Calculated properties

- a-Hf0.6Sr0.33Ti0.07O1.67: r2SCAN with HSE06's shift (remark: a learned potential made the glass) calculated optical gap E_opt from Tauc extrapolation 4.90 eV, optical constant n at 633 nm 1.967
- a-In0.15Ge0.13Te0.72: r2SCAN+rVV10 (remark: a learned potential made the glass) density 5.615 g/cm^3, tensile modulus 21.3 GPa, mean coordination 2.92, average bond length 2.803 angstrom, formation energy -0.0683 eV per atom
- amorphous Ge18As16Sb5Te61: r2SCAN with HSE06's shift (remark: a learned potential made the glass) optical constant n at 1550 nm 4.405
- amorphous hafnium aluminum yttrium oxynitride (Al/(Hf+Al+Y) = 0.29, Y/(Hf+Al+Y) = 0.17, N/(N+O) = 0.37): r2SCAN with HSE06's shift (remark: a learned potential made the glass) calculated optical gap E_opt from Tauc extrapolation 3.87 eV, optical constant n at 633 nm 2.215
- a-Zn0.48Sn0.39Zr0.13O1.52: r²SCAN (remark: a learned potential made the glass) low-frequency dielectric constant 15.8
- amorphous Co45Fe45Nb10: r²SCAN (remark: a learned potential made the glass) density 8.320 g/cm^3, mean coordination 12.8, average bond length 2.600 angstrom, formation energy 0.0713 eV per atom
- a-Ge0.29Sb0.22Te0.49: r²SCAN (remark: a learned potential made the glass) low-frequency dielectric constant 35.6
- amorphous Sb26Ge12S37Se25: r²SCAN (remark: a learned potential made the glass) low-frequency dielectric constant 14.3
- a-Ge0.6Hf0.25Ti0.09Bi0.06O1.97: r2SCAN with HSE06's shift (remark: a learned potential made the glass) calculated optical gap E_opt from Tauc extrapolation 4.60 eV, optical constant n at 633 nm 1.910
- a-Hf0.53Ti0.19Ge0.17Zr0.11O2: r²SCAN (remark: a learned potential made the glass) low-frequency dielectric constant 18.4
- a-Zr0.78Nb0.13Ta0.09O2.11: r²SCAN (remark: a learned potential made the glass) low-frequency dielectric constant 22.9
- a-Si0.54La0.21P0.14Ca0.11O1.855: r2SCAN with HSE06's shift (remark: a learned potential made the glass) optical constant n at 633 nm 1.641